compound  symmetry  case  theory  remark  result
Fe2 Ge1 Pr1 Si1  Cmcm  -  DFT (PBEsol)  -  calculated energy band gap 0.00 eV
InAlP2  I-42d  +3% biaxial strain in the (001) plane, other dimensions held  LAK  -  E_strained − E_unstrained 22.05 meV atom⁻¹; mean in-plane stress σ_∥ (positive = tensile) 4.800 GPa
Co2 Ge1 Rh1 Y2  C2/m  -  DFT (PBEsol)  -  softest optical mode frequency at q = 0 (negative if unstable) 78.00 1/cm
Nb1 Ta2 W3  Cmm2  -  DFT (PBEsol)  -  cell volume per atom 16.5 A^3/atom
Ag2 Au1 Co1  R3m  lattice parameters set to PtAuAg2 values  DFT (PBEsol)  -  avg. NN distance r_NN 2.747 Å; ⟨d⟩ from the Co site to its 12 NNs 2.771 Å
Au2 F8 Li1 Na1  C2/m  biaxial ε_∥ = +3.6%, (001) plane  DFT (PBEsol)  doubtful: two programs disagree under PBEsol  softest optical mode frequency at q = 0 (negative if unstable) -104.1 1/cm
Co1 La2 Ni1 S6  R-3  -  HSE06 hybrid DFT  -  cell volume per atom 18.6 A^3/atom
Ag3 Sc2  I4/mmm  -  DFT (PBEsol)  without LO-TO splitting  highest-frequency Γ mode without LO–TO splitting 232 1/cm